Computed values

V_O near the a-HfO2/a-In2O3 interface, interface 1, depth 5.4 Å into a-HfO2, first shell of 2 Hf, Fermi energy at the a-In2O3 VBM, molecular O2 as reference; HISS (remark: one site in one model; a nearby site is lower; a lower state of another sort isn't counted; not converged with the cell's size; a lower structure may be missing; not checked against measurements); formation energy for a defect charge of +2 -1.29 eV
SiH3SiH2 on Ru(10-15) in the presence of preadsorbed acac (1.8 ligands/nm²), 1.69 nm² cell, acac: acetylacetonate; rev-vdW-DF2 (remark: this method missed its lab check on clean surfaces; an adsorbate has partly split; an adsorbed state may be short-lived); formation energy with SiH4(g) and H2(g) as reference states -4.36 eV
Al(CH3CH(CH2)CH3)(CH2CHCH2) adsorbed on Al-terminated NiAl(100); rev-vdW-DF2 (remark: this method missed its lab check); formation energy relative to Al(s), CH4(g) and H2(g) 3.35 eV
silicon vacancy near the interface of SiO2 with the two polar faces of 4H-SiC in model 3, 0.6 Å into the 4H-SiC from interface 1, the Si face, (0001), of 4H-SiC against SiO2, at a site bonded to 3 C + 1 O, Fermi level at the VBM of 4H-SiC, against Si; HISS (remark: one site in one model; not checked against measurements); formation energy for a defect charge of -1 10.35 eV